Calculated properties

Au1 Li1 O2 Te2 Y2 [P-4m2], +2.4% uniaxial deformation along [100] / r2SCAN (remark: without LO-TO splitting) / top optical phonon: 467 cm⁻¹
yttrium scandate [Imma] / r2SCAN+D3(BJ) (remark: without LO-TO splitting) / top optical phonon: 714 cm⁻¹
N1 Nb2 Ru1 [P-6m2] / HSEsol (remark: without LO-TO splitting) / top optical phonon: 552 cm⁻¹
Se2 Sn3 [I4/mmm] / rVV10 (remark: without LO-TO splitting) / top optical phonon: 124 cm⁻¹
As1 Ba1 O8 P1 Zr1 [Cm], (001) plane strained biaxially by -2.4% / r2SCAN (remark: without LO-TO splitting) / top optical phonon: 1151 cm⁻¹
Cd1 In1 La2 [P4/mmm] / PET-OMat-S (machine-learned potential) (remark: without LO-TO splitting) / top optical phonon: 102 cm⁻¹
C2 Nb1 Ta2 W1 [P3m1] / PBEsol (remark: without LO-TO splitting) / top optical phonon: 672 cm⁻¹
As1 Ga5 P1 Sb3 [R3m], +1% uniaxial deformation along [11-20] / r2SCAN (remark: without LO-TO splitting) / top optical phonon: 345 cm⁻¹
At2 H1 Sc1 [P6_3/mmc] / HSE06+D3 (remark: without LO-TO splitting) / top optical phonon: 878 cm⁻¹
B2 RhIn, +1.6% biaxial strain in (110), no Poisson relaxation / LDA (remark: without LO-TO splitting) / top optical phonon: 177 cm⁻¹
N4 Sc5 [R-3m] / rVV10 (remark: without LO-TO splitting) / top optical phonon: 580 cm⁻¹
Hf2C [P-31m] / r2SCAN (remark: without LO-TO splitting) / top optical phonon: 555 cm⁻¹
ZnSbAs [P3m1], on the lattice of HgSbAs / rev-vdW-DF2 (remark: without LO-TO splitting) / top optical phonon: 164 cm⁻¹
La1 Mg1 N1 S1 [R3m] / PET-MAD-S 1.6 (machine-learned potential) (remark: without LO-TO splitting) / top optical phonon: 430 cm⁻¹
As4 Ga3 In2 Sb1 [R3m] / PBEsol (remark: without LO-TO splitting) / top optical phonon: 249 cm⁻¹
Hf2 N2 Se1 [P6_3/mmc], +1.5% biaxial strain in (0001), no Poisson relaxation / r2SCAN (remark: without LO-TO splitting) / top optical phonon: 648 cm⁻¹
F1 H1 O1 [P2_12_12_1] / r2SCAN+D3(BJ) (remark: without LO-TO splitting) / top optical phonon: 3416 cm⁻¹
Al2 Au1 Ni1 [R3m] / EAM (force field) (remark: doubtful: it relaxed to a cell whose proportions differ from the given one's by over 8%; without LO-TO splitting) / top optical phonon: 271 cm⁻¹
Cu1 Ga1 Lu1 [P6_3/mmc] / PET-OMAD-S (machine-learned potential) (remark: without LO-TO splitting) / top optical phonon: 206 cm⁻¹
Ga1 In3 P3 Sb1 [Pmm2] / MACE-MPA-0 (machine-learned potential) (remark: without LO-TO splitting) / top optical phonon: 309 cm⁻¹
Ti3Ir [Immm] / MACE-MPA-0 (machine-learned potential) (remark: without LO-TO splitting) / top optical phonon: 228 cm⁻¹
NaMgBN2 [I-4m2], -2.25% uniaxial strain along [001] / r2SCAN (remark: without LO-TO splitting) / top optical phonon: 1719 cm⁻¹
Ca3As2P [P-62m], +0.75% uniaxial strain along [0001] / HSE06 (remark: without LO-TO splitting) / top optical phonon: 410 cm⁻¹
Au2 P1 Rb1 Se4 [I222], at a pressure of 1.5 GPa / PBEsol (remark: without LO-TO splitting) / top optical phonon: 415 cm⁻¹